Calculated properties

ZnO (zinc oxide) (space group P6$_3$mc), Al replacing Zn at a screw-type threading dislocation with a c-type Burgers vector, [0001] Burgers vector, [0001] line, energetically preferred core among those found, defect–defect distance along the line 10.4 Å by r2SCAN (remark: this method missed its lab check in Si) → binding energy to the dislocation (positive if they attract, Fermi level 0.1 eV above the valence band) 0.22 eV, binding energy to the dislocation (positive if they attract, Fermi level 1.17 eV above the valence band) 0.22 eV
gas-phase dissociative ionization e⁻ + MnMe(CO)3 → MnMe(CO)2⁺ + CO + 2 e⁻ by CCSD(T)//ωB97X-D3(BJ) (remark: not checked against measurements; a large triples correction; a ground state's spin is unsure) → thermochemical threshold energy at 0 K 7.50 eV
homogeneous gas-phase protolytic reaction between MoOCl$_4$ and HBr producing MoOBrCl$_3$ and HCl by ωB97M-V//ωB97X-D3(BJ) (remark: this method missed its lab check on activation energies) → activation enthalpy at 298 K (from separated reactants, singlet path) 38.7 kJ/mol
Si vacancy near the SiO$_2$/Si(001) interface (model 3), depth 2.1 Å in Si (interface 1), site coordinated by 4 Si by HSE06 (remark: one site in one model; the defect moves or rebonds away from this site; its rebonding leaves an atom further out short of a bond; this method missed its lab check) → isotropic Si-29 hyperfine coupling of the atom with the most spin (charge state -1) -474.7 MHz
gas-phase reaction between RhH(PF$_3$)$_4$ and atomic H yielding Rh(PF$_3$)$_4$ and H$_2$ by abstraction by transition-state theory with Eckart tunneling on ωB97M-V//ωB97X-D3(BJ) (remark: not checked against measurements) → log10 of the reaction probability per collision (100 °C, high-pressure limit) -2.5, log10 of the reaction probability per collision (200 °C, high-pressure limit) -2.4, log10 of the reaction probability per collision (300 °C, high-pressure limit) -2.3, log10 of the reaction probability per collision (400 °C, high-pressure limit) -2.2
4H-SiC(000-1), with one H on each top C atom, etch step (*Si)3CH + F(g) → (*Si)3C• + HF(g) (F• taking H), 0.98 nm² cell by rev-vdW-DF2//r²SCAN+rVV10 (remark: not checked against measurements; on the hexagonally stacked one of this polytype's two terraces; the gas has taken charge in one state, which semilocal DFT tends to put too low) → adsorption energy before reaction (negative if bound) -2.02 eV
isolated slab with 6 metal-atom layers built from bulk P42/nmc Hf$_{0.5}$Zr$_{0.5}$O$_2$ in the (101) orientation, indexed on a 3.6 × 3.6 × 5.2 Å cell, Hf and Zr in alternate planes, with 2 H2O taken up on each face, doped with 2 La for Hf and 1 O vacancy per 45 Å² cell, dopants in the outermost cation layer at the face with the higher vacuum level before doping by LDA on r²SCAN+rVV10 geometries (remark: not checked against measurements; includes a lasting rearrangement of the host; sensitive to the arrangement of H) → change on doping in the vacuum-level step (face with the higher vacuum level before doping minus face with the lower vacuum level before doping) -0.86 eV
m-phase HfO$_2$(001) contacted on both sides by Ti$_3$AlC(001), added N atom (bonded to 1 Al at 1.93 Å, 2 Hf at 2.05 to 2.06 Å and 1 Ti at 2.23 Å; 1.7 Å into the monoclinic HfO2(001) from the electrode's outer plane) at N on O's site (1.7 Å into the monoclinic HfO2(001) from the electrode's outer plane) in a stack by PBEsol ΔSCF on r²SCAN geometries (remark: atoms' shifts narrowly missed their lab check; one small model of the interface; atoms move off their sites; the stack's own moments are left out; the oxide's binding energies are probably too high) → core-level N 1s binding energy (from the Fermi level, calibrated to one measured line) 396.82 eV
solute Sn at the coherent Ir(111)/Ru(0001) heterointerface, 1 solute per 0.77 nm², 1:1 surface unit cell match, twist angle 0°, Ru strain 0.5% and 0.5% by PBEsol (remark: the same calculation in r2SCAN missed its lab check; an idealized interface, with no sites tried inside the Ru; the conductor would break within itself first) → Rice-Wang change in the work of separation per solute atom (negative if embrittling) (solute on the Ru fracture surface) -1.83 eV
hexagonal La2O3 (space group P-3m1), N on O's site, net spin 0 μB at charge +7 and 1 μB at charge +6, in a metastable form at charge +6 by DD-r²SCAN (remark: it has rearranged away from the named sites; one charge is never the lowest (negative U); an unsure charge correction) → mass-weighted displacement ΔQ between the charge states (+7/+6) 5.83 amu^½ Å, largest displacement of an atom between the charge states (+7/+6) 0.30 Å
pseudomorphic Si0.5Ge0.5 on Si(001), Si atom (bonded to 4 Si at 2.34 to 2.35 Å; 2.6 Å from the defect's centre; 7.5 Å into the Si from the interface) at interstitial H (charge -1; 7.3 Å into the Si from the interface) in a stack by PBEsol ΔSCF on HSE06 geometries (remark: atoms' shifts narrowly missed their lab check; one small model of the interface; the frozen core made Si's shifts 12% too large in test molecules) → core-level Si 2p binding-energy shift (relative to the same atom without the defect) -0.41 eV, initial-state part of the Si 2p shift (relative to the same atom without the defect) -0.38 eV, final-state (screening) part of the Si 2p shift (relative to the same atom without the defect) -0.03 eV
interstitial O near the interface of Al2O3 on As-terminated In0.5Ga0.5As(001), 8.6 Å into the In0.5Ga0.5As from interface 1, the upper As-terminated (001) face of In0.5Ga0.5As against Al2O3, bonded to 1 As + 1 Ga at charge 0, bonded to 2 Ga + 2 In at charge -2 by HSE06 (remark: one site in one model; one charge is only metastable; its depth differs with its charge; this method missed its lab check; includes rebonding) → mass-weighted displacement ΔQ between the charge states (0/-2) 16.8 amu^½ Å
InAs (indium arsenide) (space group F-43m), relaxed [100] tensile loading at a fixed hydrostatic pressure of −2 GPa, stress and strain measured from equilibrium at that pressure by RPBE (remark: not checked against measurements) → ideal tensile strength (first peak of the true stress) 9.97 GPa, engineering tensile strain at the peak stress 35 %
amorphous Al2SiO5, reaction Al-O + H2 → Al-H + H-O of one molecule with one Al-O bond, at one 1.74 Å bond picked as typical, with the attacked Al bonded to 4 O, and the leaving O to 3 Al at angles of 100° and 129° to the bond by r²SCAN+rVV10 (remark: a learned potential made the glass; other bonds change too; the attacked bond doesn't fully break; a higher saddle may lie on the way) → zero-point correction to the transition-state energy (relative to the free gas and the empty glass) 0.18 eV
otherwise H-covered Ge0.875Sn0.125(001)-2×1, strained to the lattice of Ge (−1.9%), reaction SiH2Cl2(g) → SiH2Cl* + Cl* (dissociative adsorption) at the two atoms of one dimer (bare Ge and bare Ge), 2.56 nm² cell by RPBE//r²SCAN+rVV10 (remark: not checked against measurements; one random arrangement of the alloy) → adsorption energy before reaction (negative if bound) 0.25 eV, reaction energy (from the separated reactants to the product) -0.62 eV
amorphous In-Ga-Zn oxide (In:Ga:Zn = 2:1:1), In atom (bonded to 5 O; 3.91 Å from the defect) at an O vacancy holding two H (charge +2; as one H on metal and a hydroxyl; the missing O was bonded to 1 In, 2 Ga and 1 Zn; nearest metals Ga at 1.7 Å, Zn at 2.0 Å, In at 2.2 Å, Ga at 2.9 Å and In at 3.8 Å) by LAK on r²SCAN geometries (remark: such values missed their lab check, which had only other elements; a learned potential made the glass) → quadrupole coupling C_Q of ¹¹⁵In -207 MHz
amorphous ternary oxide containing indium and zinc in a mole ratio of 5 to 1, In atom (bonded to 5 O; 2.75 Å from the defect) at interstitial H (charge +1; as a hydroxyl; nearest metals In at 2.6 Å, In at 2.8 Å, In at 2.9 Å, In at 2.9 Å and In at 3.1 Å) by r2SCAN (remark: such values missed their lab check, which had only other elements; a learned potential made the glass) → quadrupole coupling C_Q of ¹¹⁵In 290 MHz, field-gradient asymmetry η 0.87
pristine cobalt (0001) substrate, O atom (in OH; bonded to H, and to 3 Co of the surface) of the adsorbed product of the step H2O → OH* + H* (H2O dissociates at a bond to H), coverage 1.19 × 10¹⁴ cm⁻² by PBEsol ΔSCF on r²SCAN+rVV10 geometries (remark: the product may have lower forms) → core-level O 1s binding energy (from the Fermi level, calibrated to one measured line) 531.72 eV
H-terminated Ge(100)-(2×1) (one H per dimer atom), etch step (*Ge)2(*GeH)GeH + NF2(g) → (*Ge)2(*GeH)Ge• + NHF2(g) (NF2• taking H), periodic slab with a lateral area of 1.28 nm² by r²SCAN+rVV10 (remark: its k-points omit Γ, so the gap may be too wide) → calculated gap of the thin slab with its surface states (before the step) 1.39 eV, calculated gap of the thin slab with its surface states (at the transition state) 0.66 eV, calculated gap of the thin slab with its surface states (after the step, with any gaseous product gone) 0.76 eV
I transfer from adsorbed SiH$_3$I to the Ni/Si-terminated NiSi(010) surface (unit cell with b < a < c) to give SiH$_3$* and I* by rev-vdW-DF2 (remark: this method missed its lab check; it probably has a faster way to split) → activation barrier from the adsorbed reactant 0.03 eV, energy of the transition state relative to the gas-phase reactant -1.14 eV
zinc-blende GaAs (space group F-43m), Fe on Ga's site, in its lowest form at each charge by r2SCAN → transition level above valence band (0/-1) 0.49 eV, pressure coefficient of the transition level's height above the valence band (0/-1) -2 meV/GPa, pressure coefficient of the transition level's depth below the conduction band (0/-1) 113 meV/GPa; vs measured: GaAs (F-43m): defect level above the valence band 0.52 eV (for Fe, deep acceptor, Ga site)
HfZrO$_4$ (hafnium zirconium oxide) (space group P2$_1$), platinum substituting for zirconium, alloy with an ordered atomic arrangement by DD-RSH-CAM (remark: a charge may not be stable) → zero phonon line (hole capture at charge -1) 3.39 eV, relaxation energy (hole capture at charge -1) 1.72 eV, mean phonon energy (hole capture at charge -1) 49 meV, lower bound on the Huang Rhys factor (hole capture at charge -1) 34.9, classical barrier to nonradiative capture (hole capture at charge -1) 0.40 eV, emission peak if radiative (hole capture at charge -1) 1.67 eV
orthorhombic (Pca2_1) Hf$_{0.5}$Zr$_{0.5}$O$_2$(001) ferroelectric capacitor with Ti-terminated TiN(111) electrodes at zero bias, 8 cation planes thick, ordered alloy, rock-salt TiN strained to fit the film, abrupt single-domain model, polarization counted from cubic fluorite, polarized from bottom to top, with one O vacancy between cation planes 2 and 3 from the bottom, on a site that is fourfold in the bulk, one per 79 Å², neutral cell, planes counted from the interface that the polarization points away from by r²SCAN+rVV10 (remark: not checked against measurements; the film became distorted at an interface) → density of states at the Fermi level in cation plane 1 0.24 per eV per cation, density of states at the Fermi level in cation plane 2 0.015 per eV per cation, density of states at the Fermi level in cation plane 3 0.0027 per eV per cation, density of states at the Fermi level in cation plane 4 0.00041 per eV per cation, density of states at the Fermi level in cation plane 5 0.0013 per eV per cation, density of states at the Fermi level in cation plane 6 0.016 per eV per cation
rutile SnO$_2$, yttrium substituting for tin, spin-polarized, total moment 1 μB at charge state 0 and 0 μB at charge state -1 by HSE06 → transition level above valence band (0/-1) 0.54 eV, transition level below conduction band (0/-1) 2.32 eV